Calculated properties

## gaseous SiHBr3⁻, doublet, anion of: tribromosilane
ωB97X-D3(BJ) results
max. bond angle Br-Si-H: 102 °